formula & system & method & remark & gas-phase electronic energy term in the Gibbs free energy barrier ΔG‡ at 25 °C [kJ mol⁻¹] & implicit solvation contribution to the free energy barrier at 25 °C [kJ mol⁻¹] & ZPE contribution to ΔG‡ at 25 °C [kJ mol⁻¹] & finite-temperature enthalpy correction to the Gibbs free energy barrier (without ZPVE) at 25 °C [kJ mol⁻¹] & contribution of the entropy of activation to ΔG‡ at 25 °C (−TΔS‡) [kJ mol⁻¹] \\
\hline
aqueous cleavage of the Si-O bond of SiH2(OSiH3)-OSiH3 (a cluster model of hydrogen silsesquioxane) by water (helped by H3PO4) & associative pathway, 3 additional explicit waters, etchant concentration 1 mol/L & ωB97M-V/SMD//B3LYP-D4 & this method missed its lab check & 25.4 & 0.1 & -3.5 & -3.4 & 62.9 \\
aqueous cleavage of the Si-Si bond of SiH(OSiH3)(SiH3)-SiH3 (a cluster model of silicon's native oxide) by F⁻ & associative pathway, 3 additional explicit waters, etchant concentration 1 mol/L & ωB97M-V/SMD//B3LYP-D4 & this method missed its lab check; B3LYP-D4 and ωB97M-V disagree, so the saddle may be misplaced & -72.7 & 76.9 & -1.6 & -3.3 & 64.3 \\
aqueous-phase oxidation of Si(OH)₂F-SiH₃ (a model cluster for silicon) by HO₂⁻ at the Si-Si bond & stepwise oxidative pathway, 1 M etchant, 3 added explicit waters & ωB97M-V/SMD//B3LYP-D4 & this method missed its lab check & 38.7 & 1.5 & -4.0 & -0.4 & 1.5 \\
the aqueous cleavage of the Ge-Si bond of Ge(GeH3)(SiH3)(OH)-SiH3 (a cluster model of SiGe) by F⁻ & 3 further explicit waters, etchant at 1 mol/L, direct path with no adduct & ωB97M-V/SMD//B3LYP-D4 & this method missed its lab check; rough, as its top isn't a saddle; ωB97M-V's barriers for Ge and SiGe are far above those from measured etch rates & -0.4 & 77.9 & 4.3 & -2.1 & 60.6 \\
NH₃-facilitated water attack on cluster-modeled SiO₂ (Si(OH)₂F-OSi(OH)₃) with Si-O bond rupture in an aqueous medium & associative pathway, 3 additional explicit waters, etchant concentration 1 mol/L & ωB97M-V/SMD//B3LYP-D4 & this method missed its lab check & 17.7 & 23.0 & -8.8 & -6.3 & 16.5 \\
the aqueous cleavage of the Ga-P bond of Ga(OH)2(H2O)-PH2 (a cluster model of GaP) by HF2⁻ & 3 further explicit waters, etchant at 1 mol/L, a path on which the metal first binds the new group & ωB97M-V/SMD//B3LYP-D4 & this method missed its lab check; the metal has fewer neighbors than in many solids, so may react far more easily than its film; the metal may hold too few waters; ωB97M-V's barriers on metals are below measured ones & 110.4 & -23.2 & -11.8 & -3.6 & 7.8 \\
the aqueous cleavage of the Y-O bond of YCl2(H2O)-OY(OH)2(H2O) (a cluster model of Y2O3) by HF with H3O⁺ & 3 further explicit waters, etchant at 1 mol/L, its parts already together, a path on which the metal first binds the new group & ωB97M-V/SMD//B3LYP-D4 & this method missed its lab check; the metal has fewer neighbors than in many solids, so may react far more easily than its film; the metal may hold too few waters; ωB97M-V's barriers on metals are below measured ones; forms with a further bridge, which can be much lower, were left out & 20.5 & 34.5 & 0.4 & -5.1 & 10.8 \\
aqueous cleavage of the Hf-N bond of Hf(NH2)3-NHHf(NH2)3 (a cluster model of a nitrogen-rich nitride of Hf) by OH⁻ & hydrolysis reaction, 3 additional explicit waters, etchant concentration 1 mol/L & ωB97M-V/SMD//B3LYP-D4 & this method missed its lab check; the metal has fewer neighbors than in many solids, so may react far more easily than its film; the metal may hold too few waters; ωB97M-V's barriers on metals are below measured ones; forms with a further bridge, which can be much lower, were left out & -75.8 & 126.8 & -1.4 & -3.6 & 8.3 \\